DFT results

With ωB97M-V//ωB97X-D3(BJ), we obtain for the gas-phase dissociative electron attachment e⁻ + Sc(SiH3)3 → Sc(SiH3)2⁻ + SiH3 (remark: not checked against measurements; a ground state's spin is unsure; spin-contaminated) a 0 K thermochemical threshold energy of 0.69 eV.
Calculations on interstitial H near the interface of amorphous HfO2 on amorphous In3GaZn2O8 (6.3 Å into the amorphous In3GaZn2O8 from interface 1, bonded to 1 O at charge +1, bonded to 2 In at charge -1) with HISS (remark: one site in one model; one charge is only metastable; the glass itself may hold the carrier; its depth differs with its charge; the same calculation in HSE06 missed its lab check) yield a thermodynamic transition level ε(+1/-1) relative to the valence band maximum of amorphous In3GaZn2O8 of 3.76 eV.
Calculations on Al on Ti's site in a stack of orthorhombic Hf0.5Zr0.5O2 between TiN(111) electrodes (in the electrode's outer plane at interface 1, at a site bonded to 3 N + 1 O + 1 Zr, 6.3×10¹³ per cm²) with HSE06 (remark: one site in one model; includes another atom's leaving its site; run without spin; unstable Bader basins) yield a Bader charge of the Al atom of 0.35 e.
Calculations on polar orthorhombic (Pca21) HfO2 with Er on 6.25% of the cation sites and compensating vacancies on 1.56% of the O sites ((111) film at -2% biaxial strain, one quasi-random Hf30Er2O63 cell, single domain, axis 1 the long one and 3 along the polarization as counted from fluorite) with PBEsol (remark: not checked against measurements) yield an out-of-plane d33,f of a substrate-clamped film of -2.78 pm/V.
With DD-r2SCAN, we obtain for an O–Ti defect pair (O_i–Ti_In) in cubic In2O3 (most favourable atomic arrangement for each defect charge) (remark: not checked against measurements) a transition level ε(+/-) measured from the VBM of 2.62 eV, a d(ET − EV)/dp, +1/-1 level of 11 meV/GPa and a rate of change with pressure of EC − ET for the (+1/-1) level of 25 meV/GPa.
With HSE06 on r2SCAN geometries, we obtain for an O atom (bonded to 1 Ga and 2 Zn; 3.54 Å from the defect) at an O vacancy holding two H (charge 0; as two H on metals; the missing O was bonded to 4 Zn; nearest metals Zn at 1.7 Å, Zn at 1.8 Å, Zn at 2.8 Å, Zn at 2.9 Å and Zn at 3.7 Å) in gallium zinc oxide (amorphous, 1 Ga per 5 Zn) (remark: such values missed their lab check; a learned potential made the glass; the sign means little, as η is near 1) a ¹⁷O quadrupole coupling constant (C_Q) of -5.38 MHz.
With r2SCAN, we obtain for 4H-SiC:N (P63mc, [N] = 3.0×10²¹ cm⁻³, 6.25% of Si sites) (neutral dopant in a periodic supercell, quasi-cubic site with 4 C neighbors, undoped r2SCAN lattice parameters, Cs site symmetry, without SOC) (remark: not checked against measurements; another form is close in energy, and other methods may prefer it; the valence band edge is ill-defined) a computed majority-spin in-gap impurity band centroid above the valence band edge of 0.76 eV, a computed onset of the in-gap majority-spin impurity band (VBM set to zero) of 0.47 eV, a computed height of the majority-spin in-gap dopant band top above the VB edge of 1.04 eV, an in-gap impurity band filling (majority spin) of 100 %, a N contribution to the majority-spin impurity band in the band gap of 32 % and a projection of the spin-up (majority) in-gap impurity band onto the atoms adjacent to N of 36 %.
Calculations on the reaction O-[C6H11]* + MoO2Cl2 → O-MoO2Cl* + [C6H11]Cl at a full inhibitor layer of 3-hexyne (bound by hexyne + H* → C6H11*; 2.7 per nm²), less one molecule per cell, on native oxide of molybdenum, modeled as amorphous MoO3 with 4.1 OH per nm² (simulation cell cross-section 1.46 nm²) with optB88-vdW//r2SCAN+rVV10 (remark: not checked against measurements; an unconfirmed saddle; one patch of a glass that a learned potential made) yield an energy of the transition state with respect to the separated reactants of 1.29 eV and an Ea from the adsorbed state of 2.06 eV.
Calculations on the gas-phase reaction PMe2(NiPr2) → PMe2 + NiPr2 with r2SCAN-D4//PBE0-D3(BJ) (remark: not checked against measurements) yield a bond dissociation enthalpy, ΔH_298 of 251.6 kJ mol⁻¹.
Calculations on the etch step *Ti + *Cl → TiCl(g) (the Ti is an adatom, and takes Cl from the terrace) on Ti(0001) with 0.8×10¹⁴ Cl/cm² on its terrace (1.19 nm^2 surface supercell) with r2SCAN+rVV10 (remark: not checked against measurements; r2SCAN+rVV10's magnetism here may be an artefact; the open-shell product is less sure) yield a reaction energy including product desorption of 4.54 eV and a ΔE_des of the gaseous product of 4.50 eV.
With PBE0-D3(BJ)//ωB97X-D3(BJ), we obtain for the electron-induced dipolar dissociation of gaseous MoCl5(OH) into MoCl5⁺ and OH⁻ (remark: not checked against measurements) a 0 K thermochemical threshold energy of 9.45 eV.
With DD-r2SCAN, we obtain for Ta substituting for Si (TaSi) in 4H-SiC (Si(k) site, total magnetization 1 μ_B (q = 0) and 2 μ_B (q = -1)) (remark: such values missed their lab check) a vertical defect-to-conduction-band transition energy, initial charge -1 of 0.60 eV and a vertical PL energy, valence band hole captured by the defect at q = -1 of 2.90 eV.